First-principles data

compound; space group; case; method; remark; result
MgGeP₂; I-42d, tetragonal; [100]–[001] shear strain: +2.25%; LC-ωPBE+SOC; -; lowest q = 0 optical phonon frequency ν_opt (minus sign if imaginary) 126.8 cm⁻¹
MoAg₂; R-3m, rhombohedral; -; DFT (PBEsol); -; "density of states within about 0.2 eV of the Fermi energy 0.676 states/eV per atom; average Fermi velocity 6.100 10⁵ m/s; polycrystalline shear modulus in the Voigt-Reuss-Hill approximation 34.25 GPa; Hill Young's modulus E_H 96.17 GPa; elastic stiffness c11 241.7 GPa; elastic stiffness c12 210.4 GPa"
Mg₃Sr; Fm-3m, cubic; -; rSCAN; -; formation energy from the elements 0.0 eV per atom
RbCl₂; I4/mmm, tetragonal; -; PBEsol+D3(BJ); -; lowest q = 0 optical phonon frequency ν_opt (minus sign if imaginary) 23.97 cm⁻¹
HgGa₄P₄Se; R3m, rhombohedral; +1.5% equibiaxial strain in (0001); DD-r2SCANH+SOC; -; computed bandgap 1.6 eV
HgHCl; P1, triclinic; -; optB88-vdW; without LO-TO splitting; top zone-centre optical mode 4170 cm⁻¹
VNO₅; P4/nmm, tetragonal; -; r2SCAN+D3(BJ); -; computed bandgap 1.4 eV
TaGa; Cmcm, orthorhombic; -; AM05; -; "density of states within about 0.2 eV of the Fermi energy 0.230 states/eV per atom; average Fermi velocity 4.972 10⁵ m/s"
Ba₂CdB₂O₆; C2/m, monoclinic; -; evGW0@r2SCAN; -; computed bandgap 5.6 eV
P₂O₂Te; I4/mmm, tetragonal; -; DFT-LDA; -; average volume per atom 14 Å^3/atom
MgSn₂; C2/c, monoclinic; same cell size and shape as MgIn₂; hybrid DFT (HSE06); -; density of states within about 0.2 eV of the Fermi energy 0.369 states/eV per atom
ordered Ba₀.₅Sr₀.₅O₂; Cmmm, orthorhombic; -0.5% equibiaxial strain in (100); DFT (r2SCAN); -; "unit-cell edge length a 5.235 angstrom; lattice constant b 6.729 angstrom; cell length c 5.195 angstrom; ρ_calc 5.243 g/cm^3; average nearest-neighbor distance 1.863 angstrom; shortest Sr–neighbor distance in the first coordination shell 2.619 angstrom"